Calculated properties

tetragonal Mg3Au4Ga intermetallic [P4/mmm] was studied in DFT-PBEsol, where its calculated Eg equals 0.00 eV. monoclinic Pb2CdS2Se [C2/m] was studied in DFT (LDA) (remark: doubtful: the gap is so narrow that the bands may be inverted), where its effective mass of electrons equals 0.16 m_0.